Task: estimate the PBEsol result for BaPdO3 (space group P63/mmc, No. 194).
Answer: V/N 14.5 Å³/atom

Q: What does HISS give for PtRhCuAl (space group P42/mmc)?
A: The V/N is 13.2 Å³/atom.

Task: estimate the AM05 result for Ba2Li3Ge (space group R-3m, No. 166).
Answer: V/N 28.3 Å³/atom

Q: What does Stillinger-Weber (force field) give for Cd3HgS2Se2 (space group R3m, No. 160)?
A: The V/N is 26.3 Å³/atom.